DFT results

Formula	Symmetry	Method	Field gradient Vzz (Ir) [×10²¹ V/m²]	Field gradient's asymmetry (Ir)
BaIr3Ga2	P6/mmm	r²SCAN	-15.2	0.10